DFT results

Q: What does HSE06-D3(BJ)//r²SCAN+rVV10 give for the etch step CH3F(g) → CH3 (on 1 O) + F (on 1 W) (CH3F breaking its C-F bond) on clean monoclinic WO3(001) surface (periodic surface cell, 1.08 nm² in area) (remark: not checked against measurements)?
A: The forward activation barrier starting from the adsorbed reactant is 2.17 eV, the energy of the transition state relative to the isolated reactants is 1.54 eV and the reverse barrier is 1.96 eV.

Q: What does rev-vdW-DF2//r²SCAN+rVV10 give for the reaction O-Sn(NMe2)3* + NH3 → O-Sn(NH2)(NMe2)2* + HNMe2 (co-reactant's ligand exchange; following O-H* + Sn(NMe2)4 → O-Sn(NMe2)3* + HNMe2; the grafted Sn is bonded to one O of the surface) on α-cristobalite SiO2(101) surface with a single-silanol density of 4.9 nm⁻² (slab model with a 1.63 nm² lateral cell) (remark: r2SCAN+rVV10 missed its lab check on barriers)?
A: The surface reaction barrier from the adsorbed reactant, E_act is 0.45 eV, the apparent activation energy (TS relative to the separated reactants) is -0.27 eV, the reverse activation energy from the adsorbed products is 0.44 eV and the overall activation energy, largest rise from any state to a later one, with desorption included is 0.78 eV.

Task: estimate the HSE06-D3(BJ)//r²SCAN+rVV10 result for the reaction Si2H6(g) + H* → SiH3* + SiH4(g) (exchange with a surface group; the molecule's Si atom gives one of its own H atoms to the leaving group, and takes the surface's) at a surface Si atom on H-covered Si(001)-2×1, with one P atom just under the site (2.36 nm² cell) (remark: not checked against measurements; its electronic state is in doubt).
Answer: surface reaction barrier from the adsorbed reactant, E_act 1.91 eV, apparent activation energy (TS relative to the separated reactants) 1.40 eV, reverse activation energy from the adsorbed products 2.01 eV and overall activation energy, largest rise from any state to a later one, with desorption included 1.91 eV

Q: What does rev-vdW-DF2//r²SCAN+rVV10 give for the reaction O-H* + SiH3Me → O-SiH2Me* + H2 (SiH3Me = methylsilane) on amorphous HfO2 with 6.7 OH per nm² (1.19 nm² cell) (remark: r2SCAN+rVV10 missed its lab check on barriers; one patch of a glass that a learned potential made; other bonds change too)?
A: The ETS − EIS, with the adsorbed state as initial state (IS) is 0.72 eV and the apparent barrier (transition state vs. separated reactants) is 0.23 eV.

Task: estimate the RPBE//r²SCAN+rVV10 result for the etch step PF3(g) → F (on 1 Al) + PF2 (on 1 Al and 1 O) (PF3 breaking its P-F bond) on bare α-Al2O3(0001) (1.37 nm² cell) (remark: not checked against measurements).
Answer: E(TS) − E(adsorbed reactants) 0.42 eV, E(TS) − E(separated reactants) 0.34 eV and reverse barrier 1.59 eV

Q: What does rev-vdW-DF2//r²SCAN+rVV10 give for the reaction HfCl4 → HfCl3* + Cl* on bare iridium(111) (1.02 nm² of surface per supercell) (remark: r2SCAN+rVV10 missed its lab check on barriers)?
A: The ETS − EIS, with the adsorbed state as initial state (IS) is 0.43 eV and the apparent barrier (transition state vs. separated reactants) is -1.31 eV.

Q: What does r²SCAN+rVV10 give for the reaction SiCl2(g) + Cl* → SiCl3* (insertion in a surface bond) at a surface Si atom on Cl-terminated Si0.5Ge0.5(001)-(2×1), pseudomorphically strained to Si (−2.0%) (slab model with a 2.36 nm² lateral cell) (remark: not checked against measurements; one random arrangement of the alloy)?
A: The surface reaction barrier from the adsorbed reactant, E_act is 0.33 eV, the apparent activation energy (TS relative to the separated reactants) is 0.02 eV, the reverse barrier is 1.72 eV and the max(Ej − Ei) over all states i and later states j of the reaction path is 0.33 eV.

Task: estimate the HSE06-D3(BJ)//r²SCAN+rVV10 result for the etch step NF3(g) → F (on 2 Mo) + NF2 (near the surface, with no covalent bond to it) (NF3 breaking its N-F bond) on monolayer MoS2, with one top S in 16 missing (1.40 nm² cell) (remark: not checked against measurements; the path was followed in a higher electronic state).
Answer: E(TS) − E(adsorbed reactants) 0.59 eV, E(TS) − E(separated reactants) 0.41 eV, reverse barrier 2.39 eV and overall forward barrier (maximum energy rise between any two states in reaction order) 0.59 eV

Task: estimate the ωB97M-V//r²SCAN+rVV10 with a CCSD(T) cluster correction result for the reaction Si2H6(g) + H* → SiH3* + SiH4(g) (exchange with a surface group; the two bonds swap partners) at a surface Ge atom on Ge(001)-(2×1):H (slab model with a 2.56 nm² lateral cell) (remark: not checked against measurements).
Answer: surface reaction barrier from the adsorbed reactant, E_act 2.54 eV, apparent activation energy (TS relative to the separated reactants) 2.04 eV, reverse activation energy from the adsorbed products 2.77 eV and overall activation energy, largest rise from any state to a later one, with desorption included 2.54 eV

Task: estimate the ωB97M-V//r²SCAN+rVV10 result for the ligand transfer F* + Si(CH3)4 → CH3* + SiF(CH3)3, which hands CH3 to a top In atom (originally bonded to 6 F) on InF3(01-12) slab (periodic surface cell, 1.17 nm² in area) (remark: r2SCAN+rVV10 missed its lab check on barriers; a lower path may exist).
Answer: forward activation barrier starting from the adsorbed reactant 0.89 eV, energy of the transition state relative to the isolated reactants 0.48 eV, reverse activation energy from the adsorbed products 1.54 eV and overall energy barrier, desorption included (largest energy rise from any state to any later state) 1.03 eV

Task: estimate the HSE06-D3(BJ)//r²SCAN+rVV10 result for the reaction SiH4(g) → SiH3* + H* (dissociative adsorption; SiH3 goes to the N atom and H to the Al atom) at two bonded surface atoms (bare Al and bare N) on clean AlN(10-10) (1.23 nm² cell) (remark: r2SCAN+rVV10 missed its lab check on barriers).
Answer: surface reaction barrier from the adsorbed reactant, E_act -0.01 eV, apparent activation energy (TS relative to the separated reactants) -0.68 eV and reverse barrier 2.09 eV

Task: estimate the r²SCAN+rVV10 result for the reaction SiMe2Cl2 → SiC2H6* + Cl* + Cl* (SiMe2Cl2 = dichlorodimethylsilane) on bare tungsten(110) (1.13 nm² of surface per supercell) (remark: this method missed its lab check on barriers).
Answer: ETS − EIS, with the adsorbed state as initial state (IS) 0.39 eV and apparent barrier (transition state vs. separated reactants) -0.44 eV

Q: What does ωB97M-V//r²SCAN+rVV10 give for the reaction O-Zr(NMe2)3* + O3 → O-Zr(NMe2)2(NMeCH2-OOOH)* (oxidant's insertion; following O-H* + Zr(NMe2)4 → O-Zr(NMe2)3* + HNMe2; the grafted Zr is bonded to two O of the surface) on hydroxylated monoclinic ZrO2(-111) with 4.5 bridging OH/nm² (slab model with a 1.33 nm² lateral cell) (remark: not checked against measurements; a higher saddle may lie on the way; a lower path may exist; an electron probably moves on adsorption; one determinant describes ozone poorly; the surface has already gained unpaired spins)?
A: The surface reaction barrier from the adsorbed reactant, E_act is 1.48 eV.

Q: What does rev-vdW-DF2//r²SCAN+rVV10 give for the reaction RuCp2 → Ru(C5H5)* + C5H5* (RuCp2 = bis(cyclopentadienyl)ruthenium) on a-Ta2O5 (4.7 OH/nm²) (1.27 nm² of surface per supercell) (remark: r2SCAN+rVV10 missed its lab check on barriers; one patch of a glass that a learned potential made; the saddle may be that of another motion; the slab has a lower form)?
A: The ETS − EIS, with the adsorbed state as initial state (IS) is 2.51 eV and the apparent barrier (transition state vs. separated reactants) is 1.54 eV.

Q: What does rev-vdW-DF2//r²SCAN+rVV10 give for the etch step *TiBr2 + *Br → TiBr3(g) (the Ti is an adatom, and takes Br from the terrace) on Ti(0001) with its terrace covered by 0.8 Br per nm² (periodic surface cell, 1.19 nm² in area) (remark: not checked against measurements; its electronic state is in doubt; other bonds change too; r2SCAN+rVV10's magnetism here may be an artefact)?
A: The activation barrier is 0.23 eV and the reverse activation energy from the adsorbed products is 0.02 eV.

Q: What does ωB97M-V//r²SCAN+rVV10 give for the etch step *Zn + *SH + HBr(g) → *Zn-Br + H2S(g) (HBr turning SH into H2S) on zinc-blende ZnS(110), with one H2S for each top Zn, a third of them split into SH and H (periodic surface cell, 1.22 nm² in area) (remark: not checked against measurements; a barrierless path may exist; the reference surface relaxed to a lower form; the saddle covers only part of the step)?
A: The Ea from an intermediate is 0.26 eV and the energy of the transition state relative to the isolated reactants is -0.05 eV.